{"formula": "As3 Fe4 Nb2 P1 Zr2", "sg": "No. 6", "xc": "HSE", "calculated VBM–CBM gap [eV]": 0.0}
{"formula": "La1 O6 Sb1 Zr1", "sg": "No. 149", "case": "N_O, 16.7% N-doped", "xc": "r2SCAN+D3(BJ)", "net spin magnetisation per cell [Bohr magnetons]": 1, "largest local spin magnetic moment μ_spin [Bohr magnetons]": 0.723}
{"formula": "C2 Ge2 Si3 Sn1", "sg": "No. 6", "case": "In_Sn (site 1 of 2), sublattice concentration 1/4", "xc": "GGA-PBEsol", "substitution energy [eV]": -0.1}
{"formula": "Al3 Ni7", "sg": "No. 12", "case": "V_Al× (next to 2 Al and 10 Ni), calculated in a cell of 30 atoms", "xc": "r²SCAN", "average outward displacement of the defect's nearest neighbors [angstrom]": -0.044, "maximum change in position of a host atom [angstrom]": 0.127}
{"formula": "Sc3Zn4Si2", "sg": "P31m", "xc": "rev-vdW-DF2", "DOS within ~0.4 eV of E_F [states/eV per atom]": 0.384}
{"formula": "Co1 Pt3 (100) surface", "sg": "No. 139", "case": "d_slab = 5.7 Å", "xc": "HSE", "remark": "doubtful: it includes the strain energy of another functional's geometry", "surface energy [J/m²]": 1.9}
{"formula": "Cs2 S3 Te1 Y2", "sg": "No. 156", "xc": "HSE", "calculated lowest direct bandgap [eV]": 2.513, "direction-averaged hole mass m_h (harmonic mean) [mₑ]": 0.475}
{"formula": "Ga8P3As5", "sg": "P2", "case": "neutral As interstitial, 32-atom cell", "xc": "GGA-PBEsol", "remark": "doubtful: the moment doesn't fit the electron count, so bands are partly filled on this k-mesh", "net spin magnetisation per cell [Bohr magnetons]": 0.778, "largest local spin magnetic moment μ_spin [Bohr magnetons]": 0.126}
{"formula": "Co1 Cu5 Ti6 (001) surface", "sg": "No. 12", "case": "d_slab = 18.9 Å", "xc": "DFT-LDA", "DOS within ~0.2 eV of E_F [states/eV per atom]": 1.388, "spin polarization around the Fermi energy [%]": 0.64, "largest local spin magnetic moment μ_spin [Bohr magnetons]": 0.212}
{"formula": "C4 Nb2 Si1 Ti1", "sg": "No. 156", "case": "V_Nb× (site 1 of 2), calculated in a cell of 32 atoms", "xc": "HSE", "DOS within ~0.4 eV of E_F [states/eV per atom]": 0.210}
{"formula": "Mg1 S3 Zn2", "sg": "No. 31", "case": "Sb_S (next to 1 Mg and 3 Zn), sublattice concentration 1/12", "xc": "DD-r2SCANH", "calculated largest energy gap near the Fermi level [eV]": 1.890, "calculated E_gap (HOMO-LUMO) [eV]": 0.000}
{"formula": "Ge1 Ti1 V1 (001) surface", "sg": "No. 139", "case": "d_slab = 20.8 Å", "xc": "r2SCAN+D3(BJ)", "E_vac − E_F [eV]": 3.4}
{"formula": "Ti2RhNiSb2", "sg": "R3m", "case": "(11-20) surface, 6.3 Å film", "xc": "r²SCAN", "remark": "doubtful: it includes the strain energy of another functional's geometry", "surface energy [J/m²]": 1.4}
{"formula": "Ag3 Cu3 P2 S8", "sg": "No. 1", "case": "Zn_Cu (site 2 of 3), sublattice concentration 1/6", "xc": "PET-OMat-S (machine-learned potential)", "substitution energy [eV]": -0.2}
{"formula": "S1 Se1 Sn1", "sg": "No. 49", "xc": "PET-MAD-S 1.6+D3(BJ) (machine-learned potential)", "formation energy from the elements [eV/atom]": -0.4}
{"formula": "A15 Nb3Ge", "sg": "Pm-3n", "case": "Sc substituting for Ge, 25% Sc", "xc": "LAK", "DOS within ~0.4 eV of E_F [states/eV per atom]": 0.884}